r2SCAN+rVV10 gives monoclinic Na2CeSc2Se6 (space group C2/m, no. 12) a nearest-neighbour Sc–Se distance of 2.72 Å, a nearest-neighbour Ce–Se distance of 2.83 Å and a nearest-neighbour Na–Se distance of 2.95 Å. DFT-r2SCAN gives orthorhombic YPd (space group Pnma, no. 62) a nearest-neighbour Y–Pd distance of 2.90 Å. DFT-r2SCAN predicts that monoclinic Fe3Ir8 (space group C2/m, no. 12) has a nearest-neighbour Fe–Ir distance of 2.66 Å and a NN Ir–Ir separation of 2.67 Å. r2SCAN+rVV10 predicts that monoclinic C7H12CuN5S3 (space group P2_1/m, no. 11) has a nearest-neighbour N–H distance of 1.01 Å, a nearest-neighbour C–H distance of 1.09 Å, a nearest-neighbour C–N distance of 1.19 Å, a nearest-neighbour C–S distance of 1.61 Å and a nearest-neighbour Cu–N distance of 1.92 Å. r2SCAN+U+rVV10 predicts that monoclinic Cs3CuCd2Cl9 (space group C2/m, no. 12) has a nearest-neighbour Cu–Cl distance of 2.34 Å, a nearest-neighbour Cd–Cl distance of 2.52 Å and a nearest-neighbour Cs–Cl distance of 3.46 Å. DFT-r2SCAN gives orthorhombic rubidium peroxide (Rb2O2) (space group Cmce, no. 64) a NN O–O separation of 1.50 Å and a nearest-neighbour Rb–O distance of 2.81 Å. DFT-r2SCAN gives monoclinic La2IrSn2 (space group C2/m, no. 12) a nearest-neighbour Ir–Sn distance of 2.71 Å and a nearest-neighbour La–Ir distance of 3.12 Å. DFT-r2SCAN gives orthorhombic LaNi2Al5 (space group Immm, no. 71) a nearest-neighbour Ni–Al distance of 2.27 Å and a nearest-neighbour La–Ni distance of 3.26 Å. r2SCAN+U gives monoclinic K2CeGe2O6 (space group C2/m, no. 12) a nearest-neighbour Ge–O distance of 1.76 Å, a nearest-neighbour Ce–O distance of 2.24 Å and a nearest-neighbour K–O distance of 2.81 Å. r2SCAN+rVV10 predicts that monoclinic La5U2S12 (space group C2/m, no. 12) has a nearest-neighbour U–S distance of 2.59 Å and a nearest-neighbour La–S distance of 2.81 Å. r2SCAN+rVV10 predicts that PdRhTe6 (space group R-3) has a nearest-neighbour Rh–Te distance of 2.64 Å and a nearest-neighbour Pd–Te distance of 2.70 Å. DFT-r2SCAN predicts that tetragonal LaRhAl6 (space group P4/mmm, no. 123) has a NN Al–Al separation of 2.51 Å, a nearest-neighbour Rh–Al distance of 2.53 Å and a nearest-neighbour La–Al distance of 3.28 Å. DFT-r2SCAN gives trigonal K3LiPu2O9 (space group P-3m1, no. 164) a nearest-neighbour Pu–O distance of 1.92 Å, a nearest-neighbour Li–O distance of 2.24 Å and a nearest-neighbour K–O distance of 2.88 Å. DFT-r2SCAN gives trigonal KIrBeH6 (space group P312, no. 149) a nearest-neighbour Ir–H distance of 1.66 Å, a nearest-neighbour Be–H distance of 1.74 Å and a nearest-neighbour K–H distance of 2.49 Å. DFT-r2SCAN gives tetragonal Y2Ni4InSn3 (space group P-4m2, no. 115) a nearest-neighbour Ni–Sn distance of 2.44 Å, a nearest-neighbour Ni–In distance of 2.56 Å and a nearest-neighbour Y–Ni distance of 3.25 Å. DFT-r2SCAN predicts that monoclinic Ca2Pd2Sb (space group C2/c, no. 15) has a nearest-neighbour Pd–Sb distance of 2.71 Å and a nearest-neighbour Ca–Pd distance of 2.99 Å.